{"formula": "fcc Cu (110)/orthorhombic SnWO4 (010)", "xc": "r2SCAN+rVV10", "remark": "this method failed a lab check: work of separation", "interfacial work of separation [J/m²]": 0.779}
{"formula": "cubic NdB6 (111)/orthorhombic Ag3Sn (100)", "xc": "r2SCAN+rVV10", "interfacial work of separation [J/m²]": 1.37, "shortest interatomic distance across the interface [Å]": 2.50, "work function difference (NdB6 minus Ag3Sn) [eV]": -0.557}